{"formula": "LaRuSbO6", "sg": "P312", "case": "(11-20) surface, 5.3 Å film", "xc": "DFT (PBEsol)", "ionization energy [eV]": 5.4}
{"formula": "monoclinic AgCa₂Se₄Y", "sg": "P2/m", "xc": "HSE06 hybrid DFT", "lattice constant a [Å]": 7.148, "lattice constant b [Å]": 4.165, "lattice constant c [Å]": 7.167, "density [g/cm³]": 4.891, "mean distance to the nearest neighbour [Å]": 2.896, "β of the conventional cell [°]": 109.4}
{"formula": "AgCuSb", "sg": "P4/nmm", "case": "(001) surface, 12.6 Å film", "xc": "HSE06 hybrid DFT", "computed band gap [eV]": 0.0}
{"formula": "tetragonal Ir₄Rh₅", "sg": "I4/mmm", "case": "(100) face, 8.1 Å thick layer", "xc": "DFT (PBEsol)", "computed band gap [eV]": 0.0}
{"formula": "Pb₂STe", "case": "two-dimensional crystal", "xc": "DFT (PBEsol)", "remark": "doubtful: it relaxed to a cell whose proportions differ from the given one's by over 8%", "electron effective mass [electron masses]": 0.18}
{"formula": "Ca2Ir4CuGe3", "sg": "C222", "case": "Si substituting for Ge (4-fold site), 1 in 9", "xc": "PET-OMat-S (machine-learned potential)", "substitution energy [eV]": -0.5}
{"formula": "tetragonal MoNb₂W", "sg": "P4/mmm", "case": "(110) face, 9.0 Å thick layer", "xc": "HSE06 hybrid DFT", "work function [eV]": 4.6}
{"formula": "orthorhombic AsCaMgSbSr", "sg": "Cmc2₁", "xc": "HLE16", "electron effective mass [electron masses]": 0.40}
{"formula": "HfCoP", "sg": "Pnma", "case": "neutral P vacancy, 24-atom cell", "xc": "HSE06 hybrid DFT", "computed gap between filled and empty levels [eV]": 0.000}
{"formula": "monoclinic MoSSe₃W", "sg": "P2/m", "xc": "MACE-MPA-0+D3(BJ) (machine-learned potential)", "bulk modulus [GPa]": 49}
{"formula": "monoclinic BiSe₄Te", "sg": "P2/m", "case": "two-dimensional crystal, N = 4 layers", "xc": "rVV10", "computed band gap [eV]": 0.0}
{"formula": "trigonal AlCNNb", "sg": "P3m1", "case": "(112̄0) face, 4.8 Å thick layer", "xc": "DFT (PBEsol)", "surface energy [J/m²]": 1.8}
{"formula": "Ti4Ta4W3", "sg": "C2/m", "case": "(100) surface, 14.4 Å film", "xc": "DFT (PBEsol)", "surface energy [J/m²]": 2.2}
{"formula": "UFe2Si2", "sg": "I4/mmm", "case": "(100) surface, 7.8 Å film", "xc": "DFT (PBEsol)", "remark": "doubtful", "computed band gap [eV]": 0.0, "experiment": "bulk UFe2Si2 (ThCr2Si2 type, I4/mmm): band gap = 0 eV (a metal, no gap)"}
{"formula": "tetragonal Ni₂Si₂Zr", "sg": "I4/mmm", "case": "(100) face, 11.2 Å thick layer", "xc": "DFT (PBEsol)", "density of states within about 0.2 eV of the Fermi level [states/eV per atom]": 0.757}
{"formula": "Ta2NiAl3", "sg": "R-3m", "xc": "EAM (force field)", "remark": "doubtful: it relaxed to a cell whose proportions differ from the given one's by over 8%", "volume [Å³ per atom]": 16}
{"formula": "rock-salt MgSe", "sg": "Fm-3m", "case": "Co substituting for Mg, 1 in 27", "xc": "PBEsol+DMFT", "largest lasting moment of a d shell in the paramagnet [μB]": 2.967, "largest instantaneous moment of a d shell [μB]": 2.980}
{"formula": "tetragonal Ni₄PbSnYb₂", "sg": "P4/mmm", "xc": "HSE06 hybrid DFT", "remark": "doubtful", "density of states within about 0.4 eV of the Fermi level [states/eV per atom]": 0.519}
{"formula": "monoclinic AuPd₈Y₃", "sg": "Cm", "case": "Ag_Pd (site 4 of 4), on 1 of 24 sublattice sites", "xc": "r2SCAN+D3(BJ)+SOC", "remark": "doubtful: it includes the strain energy of another functional's geometry", "substitution energy [eV]": 0.6}
{"formula": "SrIrIn2Ga2", "sg": "Pmma", "xc": "HSE06 hybrid DFT", "computed band gap [eV]": 0.0}
{"formula": "rhombohedral CdHgO₂", "sg": "R3̄m", "case": "(112̄0) face, 7.0 Å thick layer", "xc": "HSE06 hybrid DFT", "ionization energy [eV]": 6.3}
{"formula": "tetragonal IrRhW₂", "sg": "P4/mmm", "case": "(110) face, 3.9 Å thick layer", "xc": "r2SCAN meta-GGA", "work function [eV]": 4.5}
{"formula": "MgPb4Se5", "sg": "C2/m", "case": "(010) surface, 8.4 Å film", "xc": "WC", "ionization energy [eV]": 4.8}
{"formula": "LaRhPdSbAs", "case": "(100) film, about 9 Å thick (on the ordered crystal's own axes), with Ir for the outermost Rh", "xc": "DFT-LDA", "density of states within about 0.2 eV of the Fermi level [states/eV per atom]": 0.598}